First-principles data

Crystal & Symmetry & Case & lab value & Theory & Remark & Result \\
\hline
orthorhombic HfZrNiSi3 (hafnium zirconium nickel silicide) & No. 38 & fixed HfTiNiSi3 cell & - & PBEsol & - & frequency of the lowest Γ-point optical mode (negative values denote imaginary frequencies) 128.1 cm⁻¹ \\
tetragonal Ta2Se (tantalum selenide) & No. 129 & - & - & r2SCAN+rVV10 & - & formation energy per atom -0.5 eV atom⁻¹ \\
tetragonal intermetallic ZrVRu2 & No. 123 & - & - & r2SCAN & - & formation energy per atom -0.4 eV atom⁻¹ \\
Hg2Mg3S3Te2 & R3m & - & - & HISS & - & theoretical lowest direct bandgap 0.661 eV; directionally averaged hole effective mass (harmonic mean) 0.297 m_0 \\
hexagonal ordered Y2In0.5Al0.5 & No. 187 & fixed Sc4InAl cell & - & r2SCAN & - & frequency of the lowest Γ-point optical mode (negative values denote imaginary frequencies) 73.75 cm⁻¹ \\
NaCuC2 & P4/mmm & -1% uniaxial strain along [100] & - & r2SCAN+D4 & doubtful & static dielectric constant κ 6 \\
tetragonal zinc aluminum telluride (ZnAl2Te4) & No. 111 & - & - & B3LYP & - & theoretical lowest direct bandgap 2.703 eV \\
monoclinic CuSSe2SnY & No. 9 & under biaxial strain of +2.4% in the (100) plane, other dimensions fixed & - & GW (G0W0 from r2SCAN) & - & theoretical lowest direct bandgap 1.943 eV \\
orthorhombic intermetallic Mo4Pt3Cu & No. 35 & - & - & r2SCAN & - & theoretical density 14.50 g/cm^3; average nearest-neighbor distance ⟨dNN⟩ 2.692 Å; unit-cell parameter a 5.407 Å; cell parameter along the b axis 8.909 Å; unit cell dimension c 4.911 Å; average distance from the Cu site to its 12 nearest neighbors 2.750 Å \\
orthorhombic ordered In0.75Al0.25N & No. 38 & - & - & r2SCAN & - & volume 14 A^3/atom \\
tetragonal intermetallic Ta2WNi & No. 123 & - & - & vdW-DF3-opt1 & - & volume 15 A^3/atom \\
orthorhombic CsKPdI4 (cesium potassium palladium iodide) & No. 47 & - & - & PBEsol & - & K0 9 GPa \\
monoclinic zirconium triselenide (ZrSe3) & No. 11 & under biaxial strain of +3% in the (001) plane, other dimensions fixed & unstrained ZrSe3 (P21/m): highest zone-centre phonon = 302 cm⁻¹ (298 K, Ag mode, Raman) & GFN1-xTB (tight binding) & without LO-TO splitting & highest-frequency Γ mode without LO–TO splitting 259 cm⁻¹ \\
trigonal Al4As3Ga2N3 & No. 156 & - & - & r2SCAN & - & frequency of the lowest Γ-point optical mode (negative values denote imaginary frequencies) 45.60 cm⁻¹ \\
monoclinic intermetallic Rh3Pt6ZnCd2 & No. 12 & - & - & r2SCAN & - & density of electronic states g(E) within roughly 0.4 eV on either side of the Fermi level 0.770 states/eV per atom; Γ-point frequency of the computational cell's topmost phonon branch 215.6 cm⁻¹; energy relative to the composition-weighted average of RhPt2Zn and RhPt2Cd in their Cmmm forms 6.207 meV atom⁻¹ \\
orthorhombic ordered Mg0.5Cd0.5Se0.5S0.5 & No. 25 & -0.75% biaxial strain parallel to (001) & - & HSE06 & - & theoretical band gap 1.6 eV \\